First-principles data

Co4Al5Si in C2/m by HSE06 → density of states N(E) averaged over approximately E_F ± 0.2 eV 0.386 states/eV per atom
Y7Co2Te2 in Imm2, P substituting for Te (8-fold site), 1 in 6 by vdW-DF3-opt2 → density of states N(E) averaged over approximately E_F ± 0.4 eV 0.943 states/eV per atom
AcHO2 in No. 4 by HISS → computed E_g (direct) 5.946 eV
Ni4S in No. 114 by PBEsol → volume 10.7 Å3/atom
6H-PbI2, 2D slab, 3L by MACE-MPA-0+D3(BJ) (machine-learned potential) → cleavage energy 0.19 J/m2
Rb2VF4 in No. 139, Cs replacing Rb, 1 of 8 replaced by r2SCAN → M_tot per cell 0.000 μB, highest spin moment of any atom 2.412 μB
NbV3O10 in No. 1 by LC-ωPBE (remark: doubtful: it includes the strain energy of another functional's geometry) → energy of mixing ΔE_mix (reference states: Nb2O5 and V2O5, both in space group C2/m) 37.21 meV/atom
ZrS3 in No. 11, vanadium replacing Zr, 1 of 8 replaced by rVV10 → M_tot per cell 1 μB, highest spin moment of any atom 1.020 μB